DFT results

Compound	Symmetry	System	Method	Remark	Vacancy formation energy of the most electronegative element [eV]	Change in total supercell magnetisation on introducing a vacancy [μB]
In₅As₃Se₃	Pmm2, #25	V_Se×	r2SCAN	-	1.45	0.00
HoIr	Pm3̄m, #221	V_Ir×	r2SCAN	4f moments left out	1.27	1.1
CaCu₆O₈	Fm3̄m, #225	V_O×	r2SCAN	-	2.10	-3.39
Nb₄O₅	P4₂/nmc, #137	V_O×	r2SCAN	-	4.52	0.00
monoclinic hafnium oxide	P2₁/c, #14	V_O×	r2SCAN	-	6.77	0.00
V12Al3C8	P63/mcm	neutral C vacancy	r2SCAN	-	1.74	0.00
B2 zirconium cobalt	Pm3̄m, #221	V_Co×	r2SCAN	-	1.63	-2.45
Ti₃Se	Cmcm, #63	V_Se×	r2SCAN	-	4.47	0.00
HfNb5C6	C2/m	neutral C vacancy	r2SCAN	-	0.18	0.00